monoclinic ZrIBr in P21/m (temperature: 300) was studied in Boltzmann equation in r2SCAN+rVV10, where its BTE-calculated mean phonon thermal conductivity κ_ph at 300 K using the r²SCAN functional equals 5.00 W/m-K.